DFT results

Crystal & Space group & System & Theory & Remark & Result \\
\hline
SnSi2O6 & C222, no. 21 & - & LDA & doubtful: it includes the strain energy of another functional's geometry & formation energy from the elements -2.51 eV atom⁻¹ \\
ZnCuS2(010) slab & Pmc2_1, no. 26 & t_film = 19.5 Å & PW91 & doubtful: it includes the strain energy of another functional's geometry & surface energy per unit area 0.41 J/m^2 \\